Co3FeSe4 (space group Cm) was studied in DFT-r2SCAN, where its formation energy from the elements equals -0.30 eV/atom.

Sb2XeF12 (space group P21) was studied in r2SCAN+rVV10 shifted to the HSE06 gap, where its refractive index extrapolated to infinite wavelength equals 1.50, its electronic part of the relative permittivity (εel) equals 2.24, its optical constant n at 589 nm equals 1.51, its static electronic birefringence equals 0.078, its birefringence value (Δn) at λ = 589 nm equals 0.085 and its νd equals 49.

F₇In₃Se (space group P3m1, trigonal) was studied in r2SCAN+rVV10, where its elastic stiffness C11 equals 75.8 GPa, its elastic stiffness C12 equals 26.0 GPa, its elastic stiffness C13 equals 2.8 GPa, its elastic stiffness C33 equals 12.1 GPa, its elastic stiffness C44 equals 1.0 GPa and its elastic stiffness C14 equals -0.4 GPa.

Ag₃AsF₁₂ (space group P1̄, triclinic) was studied in DFT-r2SCAN, where its number of 4d electrons per silver atom in filled states equals 9.2, its centroid of the occupied Ag 4d PDOS (E_VBM = 0) equals -2.82 eV, its number of 4s electrons per arsenic atom in filled states equals 0.6, its centroid of the occupied As 4s PDOS (E_VBM = 0) equals -10.79 eV, its number of 4p electrons per arsenic atom in filled states equals 0.9 and its centroid of the occupied As 4p PDOS (E_VBM = 0) equals -7.04 eV.

Within DFT-r2SCAN, FePd₉Sc₂ (space group P4/mmm, tetragonal) is found to have a bare plasma frequency ωpl of 3.69 eV, a root-mean-square Fermi velocity of 3.64 ×10⁵ m/s, a bulk resistivity × electron mean free path of 15.4 ×10⁻¹⁶ Ω m², an ωp,min of 2.93 eV, a largest principal plasma frequency of 4.02 eV and a resistivity–mean free path product along the best axis of 13.4 ×10⁻¹⁶ Ω m².

RbC₆HO₄Cl₂·2H₂O (space group P2₁/c, monoclinic) was studied in r2SCAN+SOC, where its valence-band spin splitting equals 0.00 meV, its valence-band linear Rashba/Dresselhaus spin-splitting coefficient equals 0.00 eV Å, its conduction-band spin splitting equals 0.00 meV and its CB spin-splitting coefficient α equals 0.00 eV Å.

Within r2SCAN+U+rVV10, CrF₃H₃N (space group Aem2, orthorhombic) is found to have a N NQCC (absolute value) of 2.06 MHz and a highest N NQR frequency of 1.55 MHz.

Rb2Cu2CrS4 (space group P42/mcm) was studied in DFT-r2SCAN, where its number of 4p electrons per rubidium atom in filled states equals 6.0, its centroid of the occupied Rb 4p PDOS (E_VBM = 0) equals -11.83 eV, its number of 3d electrons per copper atom in filled states equals 9.7, its centroid of the occupied Cu 3d PDOS (E_VBM = 0) equals -2.46 eV, its number of 3d electrons per chromium atom in filled states equals 4.9 and its centroid of the occupied Cr 3d PDOS (E_VBM = 0) equals -3.03 eV.